r2SCAN run on orthorhombic TiGdO3 finished: E_form = -3.51 eV atom⁻¹
HSE06 run on Cd2TeBr3 [P21/c] finished: calculated minimum direct band gap = 3.09 eV
r2SCAN run on HgGaSbTe [R3m] finished: density = 6.76 g/cc, energy relative to the most stable decomposition products = 10 meV/atom, cohesion energy = 2.23 eV atom⁻¹
r2SCAN run on Sn2RhCa [Cmcm], neutral V_Ca, Ca-rich finished: defect formation enthalpy ΔHf = 2.58 eV
r2SCAN run on (10-10)-oriented Pt3Zr7 surface [P63mc] (remark: on (10−10), with the saddle 0.96 eV below the gas) finished: dissociative adsorption barrier of gas-phase H2S (r2SCAN) = 0.00 eV
r2SCAN run on Bi2Ag2Ca [Cmcm] finished: volume per atom = 25.5 Å³ per atom
r²SCAN+U run on Ti3FeRbO8 [Cm] finished: density = 4.41 g/cc, energy relative to the most stable decomposition products = 14 meV/atom
PBEsol run on La3Ni2Si2N3 [I4/mmm] finished: net magnetic moment μ = 0.00 μ_B/atom